Task: estimate the DFT-r2SCAN result for Ti5Se4 (titanium selenide) (I4/m, tetragonal).
Answer: partial DOS of Ti 3d states at E_F per eV and Ti atom 0.77 and partial DOS of Se 4p states at E_F per eV and Se atom 0.070

Task: estimate the DFT-r2SCAN result for the La-Pt-Al compound La2Pt9Al (Cmmm, orthorhombic).
Answer: partial DOS of La 5d states at E_F per eV and La atom 0.29, partial DOS of La 4f states at E_F per eV and La atom 0.049, partial DOS of Pt 5d states at E_F per eV and Pt atom 0.42 and partial DOS of Al 3p states at E_F per eV and Al atom 0.27

Q: What does DFT-r2SCAN give for the Sc-Zr-Co compound ScZrCo (Cm, monoclinic)?
A: The partial DOS of Sc 3d states at E_F per eV and Sc atom is 0.79, the partial DOS of Zr 4d states at E_F per eV and Zr atom is 0.91 and the partial DOS of Co 3d states at E_F per eV and Co atom is 0.39.

Task: estimate the DFT-r2SCAN result for the Ba-Mg-Zn-Al compound Ba2Mg6ZnAl (R-3m, rhombohedral).
Answer: partial DOS of Ba 5d states at E_F per eV and Ba atom 0.73, partial DOS of Zn 3d states at E_F per eV and Zn atom 0.004 and partial DOS of Al 3p states at E_F per eV and Al atom 0.39

Q: What does DFT-r2SCAN give for Zr3SnN2 (P63/mmc)?
A: The partial DOS of Zr 4d states at E_F per eV and Zr atom is 0.42, the partial DOS of Sn 5s states at E_F per eV and Sn atom is 0.051, the partial DOS of Sn 5p states at E_F per eV and Sn atom is 0.18 and the partial DOS of N 2p states at E_F per eV and N atom is 0.079.

Task: estimate the DFT-r2SCAN result for the Fe-Rh-Ir compound Fe3RhIr (Cmcm, orthorhombic).
Answer: partial DOS of Fe 3d states at E_F per eV and Fe atom 0.83, partial DOS of Rh 4d states at E_F per eV and Rh atom 0.37 and partial DOS of Ir 5d states at E_F per eV and Ir atom 0.26

Task: estimate the DFT-r2SCAN result for ScNiPdSi3 (scandium nickel palladium silicide) (I4/mmm, tetragonal).
Answer: partial DOS of Sc 3d states at E_F per eV and Sc atom 0.68, partial DOS of Ni 3d states at E_F per eV and Ni atom 0.23, partial DOS of Pd 4d states at E_F per eV and Pd atom 0.55 and partial DOS of Si 3p states at E_F per eV and Si atom 0.27

Q: What does DFT-r2SCAN give for the Pd-Pt-Au compound PdPt4Au4 (I4/mmm, tetragonal)?
A: The partial DOS of Pd 4d states at E_F per eV and Pd atom is 0.71, the partial DOS of Pt 5d states at E_F per eV and Pt atom is 1.22 and the partial DOS of Au 5d states at E_F per eV and Au atom is 0.24.

Task: estimate the DFT-r2SCAN result for the Mg-Fe-Rh compound Mg3FeRh4 (Pmmm, orthorhombic).
Answer: partial DOS of Fe 3d states at E_F per eV and Fe atom 0.26 and partial DOS of Rh 4d states at E_F per eV and Rh atom 0.34

Q: What does DFT-r2SCAN give for Ni3Te2 (nickel telluride) (Ibam, orthorhombic)?
A: The partial DOS of Ni 3d states at E_F per eV and Ni atom is 0.74, the partial DOS of Te 5s states at E_F per eV and Te atom is 0.049 and the partial DOS of Te 5p states at E_F per eV and Te atom is 0.42.

Task: estimate the DFT-r2SCAN result for UOs2Si2 (uranium osmium silicide) (I4/mmm, tetragonal).
Answer: partial DOS of U 6d states at E_F per eV and U atom 0.34, partial DOS of U 5f states at E_F per eV and U atom 1.17, partial DOS of Os 5d states at E_F per eV and Os atom 0.57 and partial DOS of Si 3p states at E_F per eV and Si atom 0.11

Task: estimate the DFT-r2SCAN result for HfZr2Ni3PdAs4 (Pm, monoclinic).
Answer: partial DOS of Hf 5d states at E_F per eV and Hf atom 0.17, partial DOS of Zr 4d states at E_F per eV and Zr atom 0.22, partial DOS of Ni 3d states at E_F per eV and Ni atom 0.16, partial DOS of Pd 4d states at E_F per eV and Pd atom 0.066, partial DOS of As 4s states at E_F per eV and As atom 0.005 and partial DOS of As 4p states at E_F per eV and As atom 0.062

Task: estimate the DFT-r2SCAN result for Bi2ZnF11 (bismuth zinc fluoride) (Ibam, orthorhombic).
Answer: partial DOS of Bi 6s states at E_F per eV and Bi atom 0.30, partial DOS of Bi 6p states at E_F per eV and Bi atom 0.021, partial DOS of Zn 3d states at E_F per eV and Zn atom 0.027 and partial DOS of F 2p states at E_F per eV and F atom 0.096

Task: estimate the r²SCAN+rVV10 result for Ti2TaS6 (titanium tantalum sulfide) (P-31m, trigonal).
Answer: partial DOS of Ti 3d states at E_F per eV and Ti atom 0.97, partial DOS of Ta 5d states at E_F per eV and Ta atom 0.76 and partial DOS of S 3p states at E_F per eV and S atom 0.12

Task: estimate the DFT-r2SCAN result for Rh4Zn2AlSn (P4/mmm).
Answer: partial DOS of Rh 4d states at E_F per eV and Rh atom 0.21, partial DOS of Zn 3d states at E_F per eV and Zn atom 0.008, partial DOS of Al 3p states at E_F per eV and Al atom 0.10, partial DOS of Sn 5s states at E_F per eV and Sn atom 0.019 and partial DOS of Sn 5p states at E_F per eV and Sn atom 0.13

Task: estimate the r²SCAN+rVV10 result for LiTl4Np3Te8 (lithium thallium neptunium telluride) (R-3m, rhombohedral).
Answer: partial DOS of Tl 6s states at E_F per eV and Tl atom 0.092, partial DOS of Tl 6p states at E_F per eV and Tl atom 0.045, partial DOS of Np 6d states at E_F per eV and Np atom 0.16, partial DOS of Np 5f states at E_F per eV and Np atom 1.02, partial DOS of Te 5s states at E_F per eV and Te atom 0.005 and partial DOS of Te 5p states at E_F per eV and Te atom 0.39

Task: estimate the r²SCAN+rVV10 result for TiTeS (P21/m, monoclinic).
Answer: partial DOS of Ti 3d states at E_F per eV and Ti atom 0.53, partial DOS of Te 5s states at E_F per eV and Te atom 0.005, partial DOS of Te 5p states at E_F per eV and Te atom 0.077 and partial DOS of S 3p states at E_F per eV and S atom 0.046

Q: What does DFT-r2SCAN give for YFe6Ge6 (yttrium iron germanide) (Cmcm, orthorhombic)?
A: The partial DOS of Y 4d states at E_F per eV and Y atom is 0.44, the partial DOS of Fe 3d states at E_F per eV and Fe atom is 0.47, the partial DOS of Ge 4s states at E_F per eV and Ge atom is 0.034 and the partial DOS of Ge 4p states at E_F per eV and Ge atom is 0.15.

Task: estimate the DFT-r2SCAN result for Y6C2NS3 (C2/m, monoclinic).
Answer: partial DOS of Y 4d states at E_F per eV and Y atom 0.26, partial DOS of C 2p states at E_F per eV and C atom 0.058, partial DOS of N 2p states at E_F per eV and N atom 0.032 and partial DOS of S 3p states at E_F per eV and S atom 0.035

Q: What does DFT-r2SCAN give for the Pd-Cu-Zn-Ga compound PdCuZnGa (F-43m, cubic)?
A: The partial DOS of Pd 4d states at E_F per eV and Pd atom is 0.20, the partial DOS of Cu 3d states at E_F per eV and Cu atom is 0.083, the partial DOS of Zn 3d states at E_F per eV and Zn atom is 0.009, the partial DOS of Ga 4s states at E_F per eV and Ga atom is 0.079 and the partial DOS of Ga 4p states at E_F per eV and Ga atom is 0.42.

Task: estimate the DFT-r2SCAN result for the Mg-Cu-Au compound Mg3CuAu2 (Cmmm, orthorhombic).
Answer: partial DOS of Cu 3d states at E_F per eV and Cu atom 0.061 and partial DOS of Au 5d states at E_F per eV and Au atom 0.045

Task: estimate the DFT-r2SCAN result for Pd8Al17Si4 (palladium aluminum silicide) (I41/a, tetragonal).
Answer: partial DOS of Pd 4d states at E_F per eV and Pd atom 0.15, partial DOS of Al 3p states at E_F per eV and Al atom 0.19 and partial DOS of Si 3p states at E_F per eV and Si atom 0.22

Task: estimate the DFT-r2SCAN result for LaMgZnGe2 (lanthanum magnesium zinc germanide) (I-4m2, tetragonal).
Answer: partial DOS of La 5d states at E_F per eV and La atom 0.77, partial DOS of La 4f states at E_F per eV and La atom 0.12, partial DOS of Zn 3d states at E_F per eV and Zn atom 0.014, partial DOS of Ge 4s states at E_F per eV and Ge atom 0.055 and partial DOS of Ge 4p states at E_F per eV and Ge atom 0.36

Q: What does DFT-r2SCAN give for PdPt2Ge4 (C2/m)?
A: The partial DOS of Pd 4d states at E_F per eV and Pd atom is 0.19, the partial DOS of Pt 5d states at E_F per eV and Pt atom is 0.20, the partial DOS of Ge 4s states at E_F per eV and Ge atom is 0.061 and the partial DOS of Ge 4p states at E_F per eV and Ge atom is 0.29.